Simulation summary

Crystal	Symmetry	System	Functional	Result
alpha-Ti	-	-1.5% biaxial strain in the (0001) plane	PW91	bulk resistivity × MFP, basal plane 13.40 10⁻¹⁶ Ω m²; ρ × λ parallel to the c axis 9.821 10⁻¹⁶ Ω m²; energy difference ΔE with respect to the unstrained lattice 5.614 meV per atom; average in-plane stress (tensile positive) -3.006 GPa
Al2TaRu3	P4/mmm	-	PBEsol	bulk resistivity × MFP, basal plane 14.17 10⁻¹⁶ Ω m²; ρ × λ parallel to the c axis 12.66 10⁻¹⁶ Ω m²; Poisson's ratio from the Hill-averaged bulk and shear moduli 0.277; longitudinal wave speed cL in a polycrystal 6.152 km/s; transverse elastic wave velocity in the polycrystal 3.415 km/s; ΘD (elastic) 469.6 K